Simulation summary

low-cristobalite SiO2 (101) facet carrying trimethylsilyloxy groups at 2.4/nm² and OH at 2.4/nm², Br atom (bonded to Ti; one of 4 alike) of intact adsorbed TiBr4, surface coverage 0.61 nm⁻² by PBEsol ΔSCF on r2SCAN+rVV10 geometries (remark: its lab check passed, but had no case like this; one of several forms of this termination) -> core-level Br 3d5/2 binding energy (from the vacuum level of the adsorbate-free surface, calibrated to one measured line) 74.10 eV
amorphous In-Ga-Zn oxide (In:Ga:Zn = 10:1:1), O atom (bonded to 2 In and 1 Ga; 1.91 Å from the defect) at interstitial H (charge -1; as a hydroxyl; nearest metals In at 2.4 Å, In at 2.7 Å, In at 2.8 Å, Ga at 2.9 Å and In at 3.4 Å) by r²SCAN (remark: not checked against measurements; a learned potential made the glass; the structure isn't a minimum in HSE06; it may ionize in a larger cell; metals trap two of the electrons, and in HSE06 such forms are almost never as stable as charge +1; includes a lasting rearrangement of the glass; without the cell's charged background, about 0.2 eV higher per unit of positive charge; with the core hole its sign may differ) -> initial-state O 1s binding-energy shift (relative to its element's mean in the defect-free film) 0.10 eV, initial-state O 1s binding-energy shift (relative to the same atom without the defect) 0.20 eV
Al6 on θ-TaN(0001) terminated by a full NH layer in place of the next N by GGA-PBEsol (remark: an idealized termination; the same calculation in r2SCAN+rVV10 missed its lab check; reactions weren't searched for, so a lower one may exist) -> energy of a form that breaks surface bonds, relative to the lowest intact form -2.89 eV
zirconium diboride [P6/mmm, No. 191], AlB2 prototype, [10-10] tensile loading, all other stresses zero by r²SCAN -> true tensile stress (at 1% tensile strain) 5.26 GPa, true tensile stress (at 2.5% tensile strain) 12.5 GPa, true tensile stress (at 5% tensile strain) 22.7 GPa, true tensile stress (at 7.5% tensile strain) 28.9 GPa, true tensile stress (at 8.8% tensile strain) 30.1 GPa, true tensile stress (at 10% tensile strain) 30.8 GPa
amorphous Pd80Si20 with one Pd atom replaced by Y, average over sites by RPBE on r2SCAN geometries (remark: not checked against measurements; a learned potential made the glass) -> substitution energy (against bulk Y and bulk Pd) -1.54 eV
CH3 adsorbed on Al-terminated γ-TiAl(110) precovered with 7.3 Br per nm², 1.37 nm² cell by rev-vdW-DF2 (remark: the surface itself rearranges; an adsorbed state may be short-lived; the layer has a lower arrangement that the search missed; may include a further rebuilding of the surface) -> net Bader charge on the adsorbate -0.69 e, work function change on adsorption -0.10 eV, highest harmonic wavenumber of the adsorbate 3009 cm-1
ditantalum silicide [I4/mcm, No. 140], suspended (101)-oriented film, 1.17 nm in thickness,, slab of 18 atomic layers cleaved to leave Ta 0.34 Å above the underlying Si plane on each face by PBEsol on rescaled r2SCAN geometries -> density of states at the Fermi level 0.754 states/(eV atom)
clean GaAs(110), F atom (in FN; bonded to N) of reacted NF3 (split into FN (on As and Ga) and 2 × F (on Ga)), surface coverage 0.74 nm⁻² by r2SCAN ΔSCF on r2SCAN+rVV10 geometries (remark: not checked against measurements; other products may be lower; less sure, as electrons probably drifted into a level that the hole pulls down) -> core-level F 1s binding-energy shift (relative to F bonded to N in gaseous NF3) -4.79 eV, final-state (screening) part of the F 1s shift (relative to F bonded to N in gaseous NF3) -3.64 eV
amorphous In-Ga oxide (In:Ga = 1:2), Ga atom (bonded to 4 O; 3.72 Å from the defect) at interstitial H (charge -1; as H on metal; nearest metals Ga at 1.8 Å, In at 2.1 Å, In at 2.4 Å, In at 3.3 Å and Ga at 3.5 Å) by r²SCAN (remark: not checked against measurements; a learned potential made the glass; usually not the lowest form at this charge; includes a lasting rearrangement of the glass; without the cell's charged background, about 0.2 eV higher per unit of positive charge; with the core hole its sign may differ) -> initial-state Ga 1s binding-energy shift (relative to its element's mean in the defect-free film) -0.24 eV, initial-state Ga 1s binding-energy shift (relative to the same atom without the defect) -0.12 eV
an extra Ir atom in amorphous Ta2O5, charge +3, mean over cells by r²SCAN (remark: a learned potential made the glass) -> Bader charge of Ir (at the transition state of migration) 1.31 e, net spin moment (at the transition state of migration) 0.0 μB, distance from Ir to its nearest atom (at the transition state of migration) 1.87 Å, strain energy of the glass (at the transition state of migration) 5.61 eV
Si30C10O55H30 model of organosilicate glass (SiCOH) with a methyl-to-silicon ratio of 1:3, reaction Si-CH3 + CH3OH → Si-OCH3 + CH4 of one molecule with one Si-CH3 bond, saddle-point configuration for a single 1.83 Å bond chosen for a low saddle-point energy, nearest neighbours 3 O and 1 C for the attacked Si, 3 H and 1 Si for the leaving C, angles to the bond at the latter 108°, 112° and 113° by r2SCAN+rVV10 (remark: the glass is a bond-switching model) -> Bader charge of the attacked Si 3.20 e, Bader charge of the leaving C -0.63 e, Bader charge of the molecule's O -1.33 e, Bader charge of the transferred H 0.55 e
Pd_Co defect 0.2 Å beneath the Al/Co-terminated (110) surface of CoAl by BEEF-vdW on rescaled rev-vdW-DF2 geometries (remark: the same calculation in rev-vdW-DF2 missed its lab check on pure metals) -> substitution energy (Pd taken from solid Pd, Co returned to ferromagnetic solid Co) -1.08 eV, segregation energy (from the like site 4.1 Å deep, negative if this site is favored) -1.05 eV